Compound	Space group	Method	Remark	Energy of mixing from AuCoO2 and NaCoO2 in the P63/mmc structure [meV/atom]
Co4Au3NaO8	Imm2	r2SCAN	doubtful: the cell and its end members may not have kept one structure	47.30